formula; symmetry; case; lab value; functional; remark; result
Pd4Ag5; C2/m; -; -; LDA (VWN); -; density of states within about 0.2 eV of the Fermi energy 0.368 states/eV per atom
PoCl2; Fm-3m; -; -; HSE06; -; "density of states within about 0.2 eV of the Fermi energy 0.922 states/eV per atom; mean carrier speed at the Fermi energy 5.188 10⁵ m/s; ΔE (vs. P4/mmm phase) 238.9 meV atom⁻¹"
InGeSb; R3m; -; -; HSE06; -; density of states within about 0.2 eV of the Fermi energy 0.363 states/eV per atom
La6Al2NO; Fm-3m; (110) in-plane biaxial strain of -3%; -; PBEsol; doubtful; density of states within about 0.2 eV of the Fermi energy 0.458 states/eV per atom
Fe3Ga; Immm; -; Fe3Ga (Fm-3m): ordered moment = 2.18 μB (for Fe, 298 K, site D); PBEsol; -; "density of states within about 0.2 eV of the Fermi energy 0.767 states/eV per atom; mean carrier speed at the Fermi energy 2.955 10⁵ m/s; spin polarization ratio near the Fermi energy -22.15 %; maximum site-projected spin moment 2.244 Bohr magnetons"
Ti3MoAl2; P-3m1; -1.5% strain applied along the [0001] axis; -; r2SCAN; doubtful: the average over energy may be far from the value at the Fermi level itself, and can even change the other way; density of states within about 0.2 eV of the Fermi energy 0.394 states/eV per atom
fcc Al; -; -; -; WC; -; "density of states within about 0.2 eV of the Fermi energy 0.386 states/eV per atom; mean carrier speed at the Fermi energy 14.88 10⁵ m/s"
MoZrW2C4; P2/m; -; -; r2SCAN+SOC; -; density of states within about 0.2 eV of the Fermi energy 0.448 states/eV per atom
Zr2VSSe5; P3m1; -; -; TM; -; "density of states within about 0.2 eV of the Fermi energy 0.322 states/eV per atom; spin polarization ratio near the Fermi energy 71.61 %; maximum site-projected spin moment 1.347 Bohr magnetons"
Co2RuSi2; R3m; fixed Co2NiSi2 cell; -; HSE06; -; "density of states within about 0.2 eV of the Fermi energy 0.231 states/eV per atom; spin polarization ratio near the Fermi energy -16.69 %; maximum site-projected spin moment 1.289 Bohr magnetons"
Au4In; Imma; -; -; HSE06; -; density of states within about 0.2 eV of the Fermi energy 0.261 states/eV per atom
MgY2; I4/mmm; on the lattice of MgLa2; -; optB86b-vdW; -; "density of states within about 0.2 eV of the Fermi energy 1.685 states/eV per atom; mean carrier speed at the Fermi energy 1.804 10⁵ m/s"
MgCd3Te4; Pm-3m; -; -; HSE06; -; density of states within about 0.2 eV of the Fermi energy 0.193 states/eV per atom
Ta2Ru4CuNi; P4/mmm; -; -; r2SCAN; -; density of states within about 0.2 eV of the Fermi energy 0.718 states/eV per atom
TaV2; Cmmm; +1.6% uniaxial deformation along [100], cell otherwise fixed; -; SOGGA; -; density of states within about 0.2 eV of the Fermi energy 1.635 states/eV per atom
Mo2Cr3C2; C2/m; -; -; AM05; doubtful: the average over energy may be far from the value at the Fermi level itself, and can even change the other way; density of states within about 0.2 eV of the Fermi energy 0.708 states/eV per atom
ScHfNi4Si2; Amm2; -; -; HSE06; -; density of states within about 0.2 eV of the Fermi energy 0.325 states/eV per atom
FePt6Au; P4/mmm; -; -; SCAN; doubtful; "density of states within about 0.2 eV of the Fermi energy 0.720 states/eV per atom; spin polarization ratio near the Fermi energy -1.33 %"
HgInPTe; R3m; -; -; SOGGA; -; "density of states within about 0.2 eV of the Fermi energy 0.036 states/eV per atom; VRH shear modulus G 19.64 GPa; VRH-averaged elastic modulus E 52.57 GPa; single-crystal elastic constant C11 82.95 GPa; single-crystal elastic constant C12 36.96 GPa; single-crystal elastic constant C13 36.92 GPa"
MoPdTe4; Cm; -; -; optB88-vdW; -; density of states within about 0.2 eV of the Fermi energy 0.522 states/eV per atom
Fe3Co2PtNi2; Fmmm; -; -; r2SCAN; doubtful: it relaxed to a cell whose proportions differ from the given one's by over 8%; "density of states within about 0.2 eV of the Fermi energy 0.559 states/eV per atom; spin polarization ratio near the Fermi energy -54.69 %; VRH shear modulus G 81.60 GPa; VRH-averaged elastic modulus E 215.4 GPa; maximum site-projected spin moment 3.133 Bohr magnetons; Poisson's ratio (Voigt–Reuss–Hill average) 0.320"
Sc3CoPt2; P4/mmm; (001) in-plane biaxial strain of -1.5%; -; SCAN; -; density of states within about 0.2 eV of the Fermi energy 0.450 states/eV per atom
LiYbCu2P2; P-3m1; -; -; WC; -; density of states within about 0.2 eV of the Fermi energy 0.948 states/eV per atom
Mg6Rh2Pt; P-3m1; (0001) in-plane biaxial strain of +2%; -; r2SCAN; -; "density of states within about 0.2 eV of the Fermi energy 0.275 states/eV per atom; total energy per atom referenced to zero strain 7.947 meV atom⁻¹; mean biaxial stress (tension positive) 3.793 GPa"